DFT results

vdW-DF-cx gives cobalt gallate (CoGa2O4) (Fd-3m) (lattice fixed to that of MnGa2O4) a m_h* (harmonic average over directions) of 3.285 m₀ and a max. atomic spin moment m_s of 2.574 μB.